Calculated properties

Within DFT-PBEsol, substitutional iron on the germanium site in ScGeNbO<sub>6</sub> [P4<sub>2</sub>nm] (x_Fe = 25%) is found to have a net spin moment of the cell of 2 μB and a largest spin moment on one atom of 1.602 μB. Within DFT-r2SCAN, substitutional copper on the ruthenium site (site 4 of 10) in MoRu<sub>5</sub>Co [P3m1] (x_Cu = 3.33%) (remark: doubtful) is found to have a net spin moment of the cell of 8.778 μB. Within DFT-r2SCAN, a neutral vacant hydrogen site in CsAlH<sub>2</sub> [Cmcm] (64 atoms per supercell) is found to have a net spin moment of the cell of 1 μB and a largest spin moment on one atom of 0.044 μB. Within SOGGA, V substituting for Ta in GdTaO4 [P2/c] (1 in 4) is found to have a net spin moment of the cell of 28 μB and a largest spin moment on one atom of 6.785 μB. Substitutional phosphorus on the sulfur site (site 2 of 3) in Cr<sub>5</sub>S<sub>8</sub> [C2/m] (1 out of 16) was studied in HISS (remark: not the ground state), where its net spin moment of the cell equals 27 μB and its largest spin moment on one atom equals 3.038 μB. Within PBEsol+D3(BJ), C substituting for O (site 1 of 2) in orthorhombic LaGaO3 [Pnma] (1 in 24) is found to have a net spin moment of the cell of 2 μB and a largest spin moment on one atom of 1.444 μB. Within N12-SX, substitutional chlorine on the sulfur site (2-fold site) in RbFeS<sub>2</sub> [C2/m] (1 out of 20) is found to have a net spin moment of the cell of 1 μB and a largest spin moment on one atom of 3.183 μB. Within DFT-PBEsol, a neutral vacant yttrium site (site 1 of 2) in Y<sub>2</sub>SiMoO<sub>8</sub> [C2] (24 atoms per supercell) (remark: doubtful: it relaxed to a cell whose proportions differ from the given one's by over 8%) is found to have a net spin moment of the cell of 2.999 μB and a largest spin moment on one atom of 0.485 μB. The neutral calcium self-interstitial in Ca<sub>3</sub>STe<sub>2</sub> [P-3m1] (24 atoms per supercell) was studied in DFT-r2SCAN (remark: doubtful), where its net spin moment of the cell equals 0.341 μB and its largest spin moment on one atom equals 0.056 μB. Substitutional phosphorus on the carbon site (site 2 of 2) in Si<sub>8</sub>C<sub>7</sub>Ge [F-43m] (1 out of 28) was studied in DFT-r2SCAN (remark: doubtful: the moment doesn't fit the electron count, so bands are partly filled on this k-mesh), where its net spin moment of the cell equals 0.750 μB and its largest spin moment on one atom equals 0.006 μB. Within BEEF-vdW, substitutional tellurium on the chlorine site (1-fold site) in K<sub>4</sub>Ru<sub>2</sub>OCl<sub>10</sub> (tetrapotassium decachloro-μ-oxodiruthenate) [I4/mmm] (1 out of 20) is found to have a net spin moment of the cell of 1 μB and a largest spin moment on one atom of 0.750 μB. Substitutional cesium on the barium site (22-fold site) in Ba<sub>3</sub>In<sub>2</sub>O<sub>6</sub> [I4/mmm] (1 out of 9) was studied in r2SCAN+D3(BJ) (remark: doubtful), where its net spin moment of the cell equals 0.066 μB and its largest spin moment on one atom equals 0.210 μB. Within DFT-PBEsol, substitutional bismuth on the tellurium site in ordered Mg<sub>0.25</sub>Cd<sub>0.75</sub>Te [P-43m] (1 out of 16) (remark: doubtful: the moment doesn't fit the electron count, so bands are partly filled on this k-mesh) is found to have a net spin moment of the cell of 0.538 μB and a largest spin moment on one atom of 0.095 μB. Substitutional tantalum on the calcium site in CaAl<sub>2</sub>O<sub>4</sub> (calcium monoaluminate) [P2<sub>1</sub>/m] (1 out of 4) was studied in TASK, where its net spin moment of the cell equals 0.995 μB and its largest spin moment on one atom equals 0.689 μB. Substitutional rhenium on the germanium site in chalcopyrite zinc germanium diphosphide (1 out of 8) was studied in r2SCAN+D3(BJ)-ATM, where its net spin moment of the cell equals 0.941 μB and its largest spin moment on one atom equals 0.455 μB. Within r2SCAN+rVV10, a neutral Cu interstitial in BaAlGeF [P4/nmm] (32-atom cell) (remark: doubtful) is found to have a net spin moment of the cell of 0.000 μB and a largest spin moment on one atom of 0.000 μB.